First-principles data

Compound	Space group	System	Functional	Remark	Nearest-neighbor W–C distance (4 C atoms) [Å]
carbon (C)	Fd3̄m	W on a lattice site (W_{C}), net charge: +1, unpaired electrons: 1	HSE06	rough, as its electronic state depends on the k-points	1.85